Computed values

[rev-vdW-DF2] reaction Ir(EtCp)(cod)* + H* → Ir(cod)* + EtCpH* on Ir(211), EtCpH: 1-ethylcyclopentadiene, cod: 1,5-cyclooctadiene (remark: the saddle is only one stage's, and another may be higher; the barrier may be far too high, as the path may not begin at the reactant's lowest pose; DFT didn't follow the whole path): Ir–C distance in the transition state, breaking bond = 2.15 Å, C-H bond length in the transition state (forming bond) = 1.46 Å, abs(ν_imag) at the TS, rigid slab = 836 cm^-1, q_Bader(ads) at the TS = -0.10 e, ZPE correction to the forward barrier = -0.04 eV